According to HSE06+D3(BJ), a regular Sn-Al bond with added H near the interface of amorphous Al2O3 on SnO(001) (0.7 Å into the SnO from interface 1) (remark: one site in one model; one charge is only metastable; the passivant doesn't stay bonded at the defect; the defect moves or rebonds away from this site; this method missed its lab check) has a defect transition level (+1/-1) above EV of SnO of 0.57 eV.